Computed values

r2SCAN+DMFT at 600 K with J = 0.9 eV predicts that rhombohedral VO (R-3) (j: 0.9, double counting: following, bands: r2scan, kelvin: 600) has a resistivity's change with a tenth of the assumed scattering rate of 0.00 %, a paramagnet's power factor at 600 K by DMFT of 1.8 μW/(cm K²) and a paramagnet's electronic thermal conductivity at 600 K by DMFT of 1.9 W/(m K).